Calculated properties

| crystal | symmetry | system | theory | remark | result |
|---|---|---|---|---|---|
| Lu₂Pd₂In(100) surface | P4/mbm | thickness t = 7.6 Å | DFT-PBEsol | doubtful: the k-mesh, or the interpolation on it, may be too coarse | density of states within about 0.2 eV of the Fermi level 0.614 states/eV per atom |
| ZrCuSi2 | P4/nmm | - | DFT-PBEsol | - | density of states within about 0.2 eV of the Fermi level 0.406 states/eV per atom |
| NiAl | Pmmn | - | DFT-PBE | - | density of states within about 0.2 eV of the Fermi level 0.602 states/eV per atom; mean Fermi velocity 4.368 10⁵ m/s |
| FeB | - | (010) film, ca. 7 Å thick, outermost iron exchanged for manganese | DFT (r2SCAN) | - | density of states within about 0.2 eV of the Fermi level 0.429 states/eV per atom; spin polarisation near the Fermi level -50.27 %; largest spin moment on one atom 2.897 μB |
| PdZnAl | - | (110) film, ca. 8 Å thick, outermost zinc exchanged for gallium | DFT-PBEsol | - | density of states within about 0.2 eV of the Fermi level 0.441 states/eV per atom |
| ZrSeTe | P3m1 | sheet, 3L | vdW-DF-C09 | - | density of states within about 0.2 eV of the Fermi level 0.221 states/eV per atom |
| ZrTiN₂ | R-3m | - | DFT-PBEsol | - | density of states within about 0.2 eV of the Fermi level 0.405 states/eV per atom |
| TiNbCu₂(100) surface | P2/m | thickness t = 14.4 Å | DFT-PBEsol | - | density of states within about 0.2 eV of the Fermi level 0.978 states/eV per atom |
| AlCu | C2/m | - | r2SCAN+D3(BJ) | - | density of states within about 0.2 eV of the Fermi level 0.331 states/eV per atom |
| TaWSi4 | C2/m | (100) surface, 4.0 Å film | DFT (r2SCAN) | - | density of states within about 0.2 eV of the Fermi level 0.693 states/eV per atom |
| NbPt2 | Immm | (010) surface, 7.9 Å film | DFT-PBEsol | - | density of states within about 0.2 eV of the Fermi level 0.720 states/eV per atom |
| NiAs-type VP(10-10) surface | - | thickness t = 10.7 Å | DFT-PBE | - | density of states within about 0.2 eV of the Fermi level 0.870 states/eV per atom |
| CoNiCu(010) surface | Imm2 | thickness t = 8.8 Å | DFT-PBE | - | density of states within about 0.2 eV of the Fermi level 1.157 states/eV per atom; spin polarisation near the Fermi level -75.46 %; largest spin moment on one atom 1.833 μB |
| YTaC₂(11-20) surface | R-3m | thickness t = 8.1 Å | DFT (r2SCAN) | - | density of states within about 0.2 eV of the Fermi level 0.256 states/eV per atom |
| YFe2B2 | I4/mmm | (100) surface, 3.6 Å film | vdW-DF-cx | - | density of states within about 0.2 eV of the Fermi level 0.718 states/eV per atom; spin polarisation near the Fermi level -35.43 %; largest spin moment on one atom 2.013 μB |
| Pd₂Pt₄Ge₃(010) surface | Amm2 | thickness t = 5.8 Å | AM05 | - | density of states within about 0.2 eV of the Fermi level 0.500 states/eV per atom |
| SrLaCuO₄(100) surface | I4mm | thickness t = 9.5 Å | vdW-DF-cx | - | density of states within about 0.2 eV of the Fermi level 0.267 states/eV per atom |
| Co₂P(001) surface | Pnma | thickness t = 13.1 Å | DFT-PBEsol | - | density of states within about 0.2 eV of the Fermi level 1.195 states/eV per atom |
| PdNiGeSi(001) surface | P2₁ | thickness t = 5.6 Å | DFT-PBEsol | - | density of states within about 0.2 eV of the Fermi level 0.496 states/eV per atom |
| corundum-type Ti₂O₃(0001) surface | R-3c | thickness t = 9.3 Å | DFT-PBE | - | density of states within about 0.2 eV of the Fermi level 1.029 states/eV per atom |
| body-centered cubic K(110) surface | - | thickness t = 11.2 Å | DFT-PBEsol | - | density of states within about 0.2 eV of the Fermi level 0.888 states/eV per atom |
| PtNiAl₃ | P3m1 | - | DFT-PBE | - | density of states within about 0.2 eV of the Fermi level 0.215 states/eV per atom; shear modulus (Hill average) 77.94 GPa; Young's modulus (Hill average) 197.3 GPa; elastic constant C11 229.2 GPa; elastic constant C12 90.69 GPa; elastic constant C13 85.85 GPa |
| orthorhombic Ta₂NiSe₅ | - | sheet, 2L | rev-vdW-DF2 | - | density of states within about 0.2 eV of the Fermi level 0.207 states/eV per atom |
| β-SrSi₂(110) surface | I4₁/amd | thickness t = 6.2 Å | PBEsol+D3 | - | density of states within about 0.2 eV of the Fermi level 0.366 states/eV per atom |